Computed values

Within BEEF-vdW on rescaled rev-vdW-DF2 geometries, the Ge_Ni defect 3.3 Å beneath the Ni/Si-terminated (010) surface of NiSi (crystal axes b, a, c in order of increasing length) (remark: the same calculation in rev-vdW-DF2 missed its lab check on pure metals) is found to have an energy to replace one nickel atom with germanium, using solid germanium and ferromagnetic solid nickel as reservoirs of 3.00 eV and an energy of segregation from the corresponding site 5.0 Å deep to this site (negative if favorable) of -0.10 eV.
Within r²SCAN+rVV10 on rescaled rev-vdW-DF2 geometries, Ga in place of one Al atom 5.7 Å below the Al-terminated NiAl(100) surface (remark: the same calculation in rev-vdW-DF2 missed its lab check on pure metals; the clean slab may be magnetic) is found to have a ΔE for host + GaH3(g) → host with Ga in place of one Al + 3/2 H2(g) + Al(s) of -0.97 eV.
Bi at an Ti site in a-TiN (arithmetic mean over sites) was studied in DFT (r2SCAN) (remark: not checked against measurements; a learned potential made the glass), where its energy of substitution with Bi and Ti chemical potentials taken from the bulk elements equals 5.95 eV.
the Nb_Ru defect 0.3 Å below the Ru(10-11) surface was studied in RPBE on rescaled rev-vdW-DF2 geometries (remark: the same calculation in rev-vdW-DF2 missed its lab check on pure metals), where its reaction energy ΔE for host + Nb(s) → Nb-substituted host + Ru(s) equals -0.67 eV and its energy of segregation from the corresponding site 4.4 Å deep to this site (negative if favorable) equals -0.07 eV.
Within rev-vdW-DF2, B substituting for one Ti atom at a depth of 3.1 Å in Si/Ti-terminated TiSi(210) (b shortest, a longest axis, B relaxes away from the substitutional position) (remark: this method missed its lab check on pure metals; metastable, as the impurity lies lower away from the site) is found to have a ΔE for host + BH3(g) → host with B in place of one Ti + 3/2 H2(g) + Ti(s) of 3.31 eV and an energy of segregation from the corresponding site 5.1 Å deep to this site (negative if favorable) of 0.64 eV.
Within r²SCAN+rVV10 on rescaled rev-vdW-DF2 geometries, substitutional Mo on the Ti site 1.3 Å below the Si-terminated C49-TiSi2(021) surface (axes a < c < b) (remark: the same calculation in rev-vdW-DF2 missed its lab check on pure metals; the real surface would probably be partly covered by its own adatoms) is found to have a reaction energy ΔE for host + Mo(s) → Mo-substituted host + Ti(s) of 0.89 eV and an energy of segregation from the corresponding site 4.5 Å deep to this site (negative if favorable) of -0.18 eV.
Within rev-vdW-DF2, H substituting for one Ru atom at a depth of 2.1 Å in Al/Ru-terminated RuAl(110) (H against the vacancy wall, formation of the vacancy counted) (remark: this method missed its lab check on pure metals) is found to have a substitutional formation energy of H on the Ru site relative to ½ H2(g) and bulk Ru of 1.05 eV and an energy of segregation from the corresponding site 4.2 Å deep to this site (negative if favorable) of -0.49 eV.
Within RPBE on rescaled rev-vdW-DF2 geometries, palladium incorporated substitutionally at one site in the highest atomic plane of the stepped molybdenum (321) surface (remark: the same calculation in rev-vdW-DF2 missed its lab check on pure metals) is found to have a reaction energy ΔE for host + Pd(s) → Pd-substituted host + Mo(s) of -0.83 eV and an energy of segregation from the corresponding site 4.0 Å deep to this site (negative if favorable) of -1.67 eV.
Sc in place of one Al atom 2.3 Å below the Al-terminated θ-CuAl2(001) surface was studied in rev-vdW-DF2 (remark: this method missed its lab check on pure metals), where its reaction energy ΔE for host + Sc(s) → Sc-substituted host + Al(s) equals -0.57 eV and its energy of segregation from the corresponding site 4.7 Å deep to this site (negative if favorable) equals 0.22 eV.
Nb substituting for one Si atom at a depth of 3.8 Å in Co/Si-terminated CoSi2(110) was studied in RPBE on rescaled rev-vdW-DF2 geometries (remark: the same calculation in rev-vdW-DF2 missed its lab check on pure metals), where its reaction energy ΔE for host + Nb(s) → Nb-substituted host + Si(s) equals 0.41 eV.
As in place of one Ti atom 5.1 Å below the Si/Ti-terminated Ti5Si3(0001) surface (As relaxes off the site) was studied in r²SCAN+rVV10 on rescaled rev-vdW-DF2 geometries (remark: the same calculation in rev-vdW-DF2 missed its lab check on pure metals; the slab may have a lower magnetic state), where its ΔE for host + AsH3(g) → host with As in place of one Ti + 3/2 H2(g) + Ti(s) equals 1.29 eV.
Within RPBE on rescaled rev-vdW-DF2 geometries, Mg in place of one Ta atom 0.9 Å below the N-terminated ε-TaN(10-11) surface (remark: the same calculation in rev-vdW-DF2 missed its lab check on pure metals) is found to have a reaction energy ΔE for host + Mg(s) → Mg-substituted host + Ta(s) of 0.75 eV and an energy of segregation from the corresponding site 3.3 Å deep to this site (negative if favorable) of -1.09 eV.
Within BEEF-vdW on rescaled rev-vdW-DF2 geometries, Si-terminated tetragonal WSi2(112) with Ir substituted for one first-layer Si atom (Ir displaced from the lattice site after relaxation) (remark: the same calculation in rev-vdW-DF2 missed its lab check on pure metals; metastable, as the impurity lies over 1 eV lower away from the site) is found to have a reaction energy ΔE for host + Ir(s) → Ir-substituted host + Si(s) of 0.89 eV and an energy of segregation from the corresponding site 4.4 Å deep to this site (negative if favorable) of -1.40 eV.
Within BEEF-vdW on rescaled rev-vdW-DF2 geometries, Ir(100) with one top-layer Ir atom replaced by H (H against the vacancy wall, formation of the vacancy counted) (remark: the same calculation in rev-vdW-DF2 missed its lab check on pure metals; the real surface reconstructs, unlike this one; metastable, as the impurity lies lower away from the site) is found to have a substitutional formation energy of H on the Ir site relative to ½ H2(g) and bulk Ir of 0.97 eV and an energy of segregation from the corresponding site 3.8 Å deep to this site (negative if favorable) of -1.22 eV.
Within r²SCAN+rVV10 on rescaled rev-vdW-DF2 geometries, Al(111) with one top-layer Al atom replaced by H (H against the vacancy wall, formation of the vacancy counted) (remark: the same calculation in rev-vdW-DF2 missed its lab check on pure metals) is found to have a substitutional formation energy of H on the Al site relative to ½ H2(g) and bulk Al of 0.51 eV and an energy of segregation from the corresponding site 4.7 Å deep to this site (negative if favorable) of -0.60 eV.
Within rev-vdW-DF2, Pd_Zr in ZrSi2(021) (Si-terminated, site depth 4.6 Å) (lattice parameters c < a < b) (remark: this method missed its lab check on pure metals) is found to have a reaction energy ΔE for host + Pd(s) → Pd-substituted host + Zr(s) of 2.91 eV.
Pd-substituted Al3Ti(110) (Al-terminated, one Al → Pd, site depth 4.0 Å) was studied in r²SCAN+rVV10 on rescaled rev-vdW-DF2 geometries (remark: the same calculation in rev-vdW-DF2 missed its lab check on pure metals), where its reaction energy ΔE for host + Pd(s) → Pd-substituted host + Al(s) equals 0.64 eV.
Pt at an W site in a-Ru46W28N26 (arithmetic mean over sites) was studied in PBEsol on r²SCAN geometries (remark: not checked against measurements; a learned potential made the glass; only 2 sites gave a value), where its energy of substitution with Pt and W chemical potentials taken from the bulk elements equals 1.41 eV.
Within rev-vdW-DF2, the TiN(100) surface with one top-plane N atom replaced by S (S displaced from the lattice site after relaxation) (remark: this method missed its lab check on pure metals) is found to have a substitution energy (S taken from gaseous H2S minus H2, N returned to gaseous NH3 minus 3/2 H2) of -1.12 eV and an energy of segregation from the corresponding site 4.3 Å deep to this site (negative if favorable) of -3.69 eV.
Zn at an Mo site in a-MoN (arithmetic mean over sites) was studied in PBEsol on r²SCAN geometries (remark: not checked against measurements; a learned potential made the glass), where its energy of substitution with Zn and Mo chemical potentials taken from the bulk elements equals 1.64 eV.
Within RPBE on r²SCAN geometries, B at an Ni site in a-Ni50Zr50 (arithmetic mean over sites) (remark: not checked against measurements; a learned potential made the glass; only 2 sites gave a value) is found to have an energy of substitution with B and Ni chemical potentials taken from the bulk elements of 0.16 eV.